First-principles data

* amorphous SiO2 with 4.1 OH per nm², tetrakis(dimethylamido)molybdenum adsorbed on a full inhibitor layer of acetic acid (bound by AcOH + OH* → C2H3O2* + H2O; 3.4 per nm²), less one molecule per cell,, 1.45 nm² cell: r²SCAN+rVV10 (remark: one patch of a glass that a learned potential made; the slab has a lower form) closest Mo···O contact, Mo of the molecule to O of an inhibitor 2.21 Å, h(Mo) of the precursor above the uppermost heavy atom of the unperturbed layer 0.4 Å, q_Bader of the adsorbed molecule 0.19 e